Computed values

Within r2SCAN+U, lithium copper manganese oxide (LiCu<sub>3</sub>Mn<sub>5</sub>O<sub>12</sub>) (space group #24) is found to have a ΔE<sub>f</sub> of -1.65 eV atom⁻¹. magnesium palladium phosphide (MgPd<sub>5</sub>P<sub>4</sub>) (space group #127) was studied in r2SCAN+rVV10, where its ΔE<sub>f</sub> equals -0.49 eV atom⁻¹. A (21-30)-oriented surface of breithauptite (NiSb) (space group #194) (no spin) was studied in DFT (r2SCAN), where its surface energy γ equals 0.96 J/m2. Within r2SCAN+rVV10, cobalt gallium selenide (CoGa<sub>2</sub>Se<sub>3</sub>) (space group #12) is found to have a D<sub>calc</sub> of 5.60 g/cc, an energy relative to competing phases of 91 meV/atom, a cohesion energy of 3.68 eV atom⁻¹ and a DOS at the Fermi level of 0.26 per eV per atom. Within spin-polarised G0W0@HSE06, zinc nickel oxide (ZnNi<sub>4</sub>O<sub>8</sub>) (space group #166) is found to have a HSE06+G0W0 offset of the lowest empty d level above the conduction band minimum of 0.00 eV. Within DFT (r2SCAN), Zn (space group #139) is found to have a net magnetization of 0.00 μ_B/atom. SrZnTe2 (space group Cc) was studied in DFT (r2SCAN), where its mean atomic volume equals 33.2 Å³/atom. zirconium tantalum vanadium selenide (ZrTaV<sub>2</sub>Se<sub>6</sub>) (space group #143) was studied in r2SCAN+rVV10, where its ΔE<sub>f</sub> equals -1.13 eV atom⁻¹. manganese zirconium selenide (MnZrSe<sub>3</sub>) (space group #62) was studied in r2SCAN+rVV10, where its net magnetization equals 0.00 μ_B/atom. Within PET-MAD, harmonic, on a structure that the potential relaxed and DFT didn't, ZnRh2SiS6 (space group Imma) is found to have a lowest zone-center optical phonon frequency (MLIP, imaginary shown as negative) of 80 1/cm, a MLIP highest zone-center phonon frequency without the non-analytical correction of 423 1/cm, a lowest phonon frequency at cell-doubling wavevectors from a machine-learning potential (negative if imaginary) of 41 1/cm, a frequency of the most unstable phonon mode with a machine-learned interatomic potential (negative, or 0 if all modes are stable) of 0 1/cm, a highest phonon frequency from a machine-learned interatomic potential of 426 1/cm and a first moment of the normalised phonon DOS from a machine-learned potential of 252 1/cm. tin selenide (Sn<sub>2</sub>Se<sub>7</sub>) (space group #162) (no spin) was studied in r2SCAN+rVV10, where its D<sub>calc</sub> equals 5.68 g/cc and its cohesion energy equals 3.10 eV atom⁻¹. yttrium tantalum sulfide (Y<sub>2</sub>TaS<sub>5</sub>) (space group #2) was studied in r2SCAN+rVV10, where its D<sub>calc</sub> equals 4.57 g/cc, its energy relative to competing phases equals 63 meV/atom and its cohesion energy equals 5.96 eV atom⁻¹. Si<sub>2</sub>O<sub>3</sub>S (space group #4) was studied in hybrid DFT (HSE06), where its calculated smallest direct band-gap energy E<sub>g</sub>,dir equals 6.18 eV. Within DFT (r2SCAN), MnFe<sub>2</sub> intermetallic (space group #63) is found to have a ΔE<sub>f</sub> of 0.16 eV atom⁻¹. Within DFT (r2SCAN), titanium iridium oxide (TiIr<sub>2</sub>O<sub>6</sub>) (space group #12) is found to have a net magnetization of 0.00 μ_B/atom. Within hybrid DFT (HSE06), CaMg(BO<sub>3</sub>)F (space group #62) is found to have a calculated E<sub>gap</sub> of 6.40 eV. A (010)-oriented surface of Zn<sub>2</sub>SbAs (space group #19) was studied in r2SCAN+rVV10, where its surface energy γ equals 0.60 J/m2. A (101)-oriented surface of iron beryllium boride (Fe<sub>5</sub>BeB<sub>2</sub>) (space group #140) was studied in DFT (r2SCAN), where its surface energy γ equals 2.90 J/m2. Within r2SCAN+rVV10, SmBe2ScS5 (space group Cm) (remark: 4f levels left out) is found to have a calculated E<sub>gap</sub> of 0.00 eV. Within DFT (r2SCAN), Ti<sub>3</sub>Cu<sub>2</sub>Al intermetallic (space group #227) is found to have a D<sub>calc</sub> of 5.49 g/cc, a cohesion energy of 4.47 eV atom⁻¹ and a DOS at the Fermi level of 0.853 per eV per atom. Within r2SCAN+rVV10, Cr2SnTe5 (space group P3) is found to have a D<sub>calc</sub> of 6.29 g/cc, an energy relative to competing phases of 36 meV/atom, a cohesion energy of 3.26 eV atom⁻¹ and a DOS at the Fermi level of 0.37 per eV per atom. Cu2HgBe2O6 (space group P1) was studied in r2SCAN+rVV10, where its D<sub>calc</sub> equals 6.78 g/cc and its cohesion energy equals 4.44 eV atom⁻¹. Ru2VO5 (space group I41/amd) was studied in r2SCAN+U, where its largest local moment equals 0.52 μB, its magnetization equals 0.12 T, its magnitude of the spin polarization at the Fermi level equals 100 % and its energy gain of the FM state over the most stable alternative spin configuration equals -6 meV per magnetic atom. Ge<sub>2</sub>Sb<sub>4</sub>Se<sub>3</sub> (space group #166) was studied in r2SCAN+D4, where its calculated E<sub>gap</sub> equals 0.00 eV. Within DFT (r2SCAN), chromium silicide (CrSi<sub>2</sub>) (space group #70) is found to have a ΔE<sub>f</sub> of -0.20 eV atom⁻¹. In the lab, CrSi2 (hexagonal, P6222) shows a formation enthalpy of -100.5 kJ/mol, or -0.3472 eV/atom (298 K). zirconium palladium boride (ZrPdB) (space group #63) was studied in DFT (r2SCAN), where its D<sub>calc</sub> equals 8.45 g/cc, its energy relative to competing phases equals 19 meV/atom, its cohesion energy equals 6.24 eV atom⁻¹ and its DOS at the Fermi level equals 0.26 per eV per atom. Within r2SCAN+rVV10, PtGa2Te4 (space group P21/m) is found to have a ΔE<sub>f</sub> of -0.43 eV atom⁻¹. barium cobalt gallium nitride (BaCoGaN<sub>2</sub>) (space group #4) was studied in DFT (r2SCAN), where its largest local moment equals 1.55 μB, its magnetization equals 0.00 T and its energy gain of the FM state over the most stable alternative spin configuration equals -26 meV per magnetic atom. CoPd<sub>7</sub>Ga<sub>4</sub> intermetallic (space group #11) was studied in DFT (r2SCAN), where its D<sub>calc</sub> equals 10.43 g/cc, its energy relative to competing phases equals 46 meV/atom, its cohesion energy equals 4.28 eV atom⁻¹ and its DOS at the Fermi level equals 0.35 per eV per atom. Within DFT (r2SCAN), lanthanum scandium germanide (La<sub>3</sub>ScGe<sub>3</sub>) (space group #62) is found to have a D<sub>calc</sub> of 6.12 g/cc, an energy relative to competing phases of 97 meV/atom, a cohesion energy of 4.80 eV atom⁻¹ and a DOS at the Fermi level of 0.46 per eV per atom. nickel cobalt tin sulfide (NiCoSnS<sub>4</sub>) (space group #4) was studied in r2SCAN+rVV10, where its ΔE<sub>f</sub> equals -0.51 eV atom⁻¹. Within DFT (r2SCAN), a (11-20)-oriented surface of ZrNb<sub>2</sub>Fe<sub>5</sub> intermetallic (space group #160) is found to have a surface energy γ of 2.55 J/m2.